First-principles data

crystal & case & method & remark & result \\
\hline
amorphous In-Ga-Zn oxide (In:Ga:Zn = 2:1:1) & Ga atom (bonded to 4 O at 1.81 to 1.89 Å), defect-free, quenched sample 8 & r2SCAN with semicore states & such values missed their lab check; a learned potential made the glass & gallium-71 quadrupolar coupling C_Q -28.0 MHz \\
a-In–Ga–Zn–O with cation ratio In:Ga:Zn = 2:1:3 & Ga atom (bonded to 4 O; 2.88 Å from the defect) at an O vacancy with one H 2.6 Å away (charge -1; as H on metal; the missing O was bonded to 3 In and 1 Zn; the metals nearest to the vacant site are In at 1.8 Å, Zn at 2.3 Å, In at 2.3 Å, In at 2.6 Å and Zn at 2.8 Å) & DFT-r2SCAN & such values missed their lab check; a learned potential made the glass; it may ionize in a larger cell; metals trap two of the electrons, and in HSE06 such forms are almost never as stable as charge +1 & gallium-71 quadrupolar coupling C_Q -10.1 MHz; asymmetry parameter of the nuclear quadrupole interaction 0.88 \\
amorphous Ga2O3 & Ga atom (bonded to 4 O; 2.76 Å from the defect) at an O vacancy with one H 2.1 Å away (charge -1; as H on metal; the missing O was bonded to 3 Ga; the metals nearest to the vacant site are Ga at 1.4 Å, Ga at 1.6 Å, Ga at 2.2 Å, Ga at 3.2 Å and Ga at 3.6 Å) & LAK on r2SCAN geometries & such values missed their lab check; a learned potential made the glass; metals trap two of the electrons; the sign means little, as η is near 1 & gallium-71 quadrupolar coupling C_Q 19.0 MHz \\
amorphous InGaZnO4 (cooled at 270 K/ps) & Ga atom (neighbours O at 1.87, 1.87 and 1.91 Å; H at 1.51 Å; nearest metal In at 2.96 Å; 1.51 Å from the defect) at an O vacancy with one H 4.0 Å away (charge -1; as H on metal; the missing O was bonded to 2 In and 1 Ga; the metals nearest to the vacant site are Zn at 1.7 Å, In at 2.0 Å, In at 2.5 Å, Zn at 3.0 Å and Ga at 3.5 Å) & DFT-r2SCAN & such values missed their lab check; a learned potential made the glass; it may ionize in a larger cell; metals trap two of the electrons, and in HSE06 such forms are almost never as stable as charge +1 & gallium-71 quadrupolar coupling C_Q -39.0 MHz; asymmetry parameter of the nuclear quadrupole interaction 0.33 \\
amorphous InGaO_x (In/Ga = 3/1) & Ga atom (bonded to 4 O; 3.46 Å from the defect) at an O vacancy holding one H (charge -1; as H on metal; the missing O was bonded to 2 In and 2 Ga; nearest metals Ga at 1.8 Å, In at 2.3 Å, In at 2.6 Å, Ga at 3.4 Å and Ga at 3.5 Å) & LAK on r2SCAN geometries & such values missed their lab check; a learned potential made the glass; the structure isn't a minimum in HSE06; it may ionize in a larger cell; metals trap two of the electrons, and in HSE06 such forms are almost never as stable as charge +1; includes a lasting rearrangement of the glass & gallium-71 quadrupolar coupling C_Q -12.4 MHz \\
amorphous GaZnO_x (Ga/Zn = 5/1) & Ga atom (bonded to 4 O; 3.12 Å from the defect) at an O vacancy with one H 2.1 Å away (charge -1; as H on metal; the missing O was bonded to 3 Ga; the metals nearest to the vacant site are Ga at 1.5 Å, Ga at 1.6 Å, Ga at 2.1 Å, Ga at 3.2 Å and Zn at 3.3 Å) & HSE06 on r2SCAN geometries & such values missed their lab check; a learned potential made the glass; metals trap two of the electrons & gallium-71 quadrupolar coupling C_Q 25.1 MHz \\
amorphous In-Ga-Zn oxide (In:Ga:Zn = 3:2:1) & Ga atom (bonded to 5 O at 1.86 to 2.21 Å), defect-free, quenched sample 3 & r2SCAN with semicore states & such values missed their lab check; a learned potential made the glass & gallium-71 quadrupolar coupling C_Q 18.9 MHz \\
a-In–Ga–Zn–O with cation ratio In:Ga:Zn = 5:1:6 & Ga atom (bonded to 5 O; 3.13 Å from the defect) at interstitial H (charge -1; as H on metal; nearest metals In at 1.8 Å, In at 1.9 Å, In at 2.8 Å, Ga at 3.1 Å and In at 3.5 Å) & HSE06 on r2SCAN geometries & such values missed their lab check; a learned potential made the glass; usually not the lowest form at this charge; includes a lasting rearrangement of the glass & gallium-71 quadrupolar coupling C_Q -9.2 MHz \\